Calculated properties

Compound & Symmetry & System & Functional & Result \\
\hline
TaMo3 & Fm-3m, #225 & - & rev-vdW-DF2 & DOS near EF (about ±0.2 eV) 0.503 states/eV per atom; mean Fermi velocity ⟨vF⟩ 6.812 10⁵ m/s \\
Co2N & Pnnm, #58 & [010], [100] shear strain component = +1.8% & PBEsol & DOS near EF (about ±0.2 eV) 0.876 states/eV per atom; energy difference ΔE with respect to the unstrained lattice 1.434 meV/atom; σ_shear 2.903 GPa \\
ZrP & R3m & - & HSE06 & DOS near EF (about ±0.2 eV) 0.165 states/eV per atom; mean Fermi velocity ⟨vF⟩ 3.599 10⁵ m/s \\
PdSi & P213 & on the lattice of PdGa & PBEsol & DOS near EF (about ±0.2 eV) 0.359 states/eV per atom \\
CaTaIr & P4/nmm, #129 & - & SOGGA11 & DOS near EF (about ±0.2 eV) 0.661 states/eV per atom \\
ZrNi3B & Pm-3m, #221 & - & LDA & DOS near EF (about ±0.2 eV) 0.909 states/eV per atom \\
GeSi & Iba2, #45 & - & r2SCAN & DOS near EF (about ±0.2 eV) 0.070 states/eV per atom \\
Pd3CuZn2 & P4/mmm & - & HSE12s & DOS near EF (about ±0.2 eV) 0.229 states/eV per atom \\